Computed values

* Hf₃Co₄Pd₂In₃ (space group I4/mmm), (114)-oriented surface: DFT-r2SCAN surface energy σ 2.02 J m⁻²
* Cu₃Sn₂O₅ (space group P2₁/c): r2SCAN+rVV10 formation energy -1.23 eV/atom